First-principles data

Task: estimate the HSE06+SOC result for tetragonal Cu2GaInTe4 (space group I-42m).
Answer: Seebeck coefficient Sa of the undoped material at 300 K -426 μV/K, Seebeck coefficient Sa of the undoped material at 600 K -269 μV/K, Seebeck coefficient Sa of the undoped material at 900 K -202 μV/K, Seebeck coefficient Sc of the undoped material at 300 K -335 μV/K, Seebeck coefficient Sc of the undoped material at 600 K -194 μV/K and Seebeck coefficient Sc of the undoped material at 900 K -138 μV/K

Q: What does r2SCAN+SOC give for monoclinic FeGeSe (space group P2_1/c) (remark: The undoped crystal's own electrons and holes change the coefficient by 10 μV/K or more up to 10²⁰ per cm³ at 600 K and up to 10²⁰ at 900 K, and the second set's often at heavier doping and lower temperature too. Those values, of which some even have their sign reversed, hang on the gap, and on giving electrons and holes the same relaxation time. r2SCAN usually makes a gap too narrow)?
A: The Seebeck coefficient α without doping (third most conductive axis, T = 300 K) is -19 μV/K, the Seebeck coefficient α without doping (third most conductive axis, T = 600 K) is -30 μV/K and the Seebeck coefficient α without doping (third most conductive axis, T = 900 K) is -23 μV/K.

Task: estimate the HSE06+SOC result for monoclinic BiInS2 (space group C2/m).
Answer: Seebeck coefficient S of the undoped material in its most conductive direction at 300 K 36 μV/K, Seebeck coefficient S of the undoped material in its most conductive direction at 600 K 68 μV/K, Seebeck coefficient S of the undoped material in its most conductive direction at 900 K 80 μV/K, undoped Seebeck coefficient along the second-best conducting direction at 300 K -31 μV/K, undoped Seebeck coefficient along the second-best conducting direction at 600 K -59 μV/K and undoped Seebeck coefficient along the second-best conducting direction at 900 K -84 μV/K

Q: What does r2SCAN+SOC give for monoclinic Ag4CdGe2S7 (space group Cc) (remark: The undoped crystal's own electrons and holes change the coefficient by 10 μV/K or more up to 10¹⁸ per cm³ at 900 K, and the second set's often at heavier doping and lower temperature too. Those values hang on the gap, and on giving electrons and holes the same relaxation time. r2SCAN usually makes a gap too narrow. HSE06 gives these bands a gap of 1.85 eV)?
A: The Seebeck coefficient at zero doping and T = 900 K is -587 μV/K.

Task: estimate the r2SCAN+SOC result for orthorhombic Cd3MgTe4 (space group Amm2).
Answer: Seebeck coefficient at zero doping and T = 900 K -493 μV/K

Task: estimate the HSE06+SOC result for delafossite CuInO2 (space group R-3m).
Answer: Seebeck coefficient at zero doping and T = 900 K -577 μV/K

Task: estimate the r2SCAN+SOC result for tetragonal AgAlCd2Se4 (space group I-42m).
Answer: Seebeck coefficient at zero doping and T = 900 K -592 μV/K

Task: estimate the r2SCAN+SOC result for orthorhombic Ba2Sn (space group Pnma) (remark: The undoped crystal's own electrons and holes change the coefficient by 10 μV/K or more up to 10¹⁹ per cm³ at 600 K and up to 10²⁰ at 900 K, and the second set's often at heavier doping and lower temperature too. Those values, of which some even have their sign reversed, hang on the gap, and on giving electrons and holes the same relaxation time. r2SCAN usually makes a gap too narrow. HSE06 gives these bands a gap of 0.38 eV).
Answer: Seebeck coefficient at zero doping and T = 300 K -27 μV/K, Seebeck coefficient at zero doping and T = 600 K -39 μV/K and Seebeck coefficient at zero doping and T = 900 K -75 μV/K

Task: estimate the r2SCAN+SOC result for pyrite-type NiAs2 (space group Pa-3) (remark: The undoped crystal's own electrons and holes change the coefficient by 10 μV/K or more up to 10²¹ per cm³ at 300 K, up to 10²¹ at 600 K and up to 10²¹ at 900 K, and the second set's often at heavier doping and lower temperature too. Those values hang on the overlap, and on giving electrons and holes the same relaxation time. r2SCAN can close a real gap. HSE06 gives these bands no gap).
Answer: Seebeck coefficient at zero doping and T = 300 K 28 μV/K, Seebeck coefficient at zero doping and T = 600 K 40 μV/K and Seebeck coefficient at zero doping and T = 900 K 40 μV/K

Task: estimate the HSE06+SOC result for tetragonal AlGaTe4Zn (space group I-4).
Answer: Seebeck coefficient at zero doping and T = 900 K -60 μV/K

Task: estimate the r2SCAN+SOC result for tetragonal Ga2MgTe4 (space group I-4).
Answer: Seebeck coefficient Sa of the undoped material at 900 K -172 μV/K and Seebeck coefficient Sc of the undoped material at 900 K -80 μV/K

Task: estimate the HSE06+SOC result for Ba6AsP3 (space group R3).
Answer: Seebeck coefficient Sa of the undoped material at 900 K -639 μV/K and Seebeck coefficient Sc of the undoped material at 900 K -691 μV/K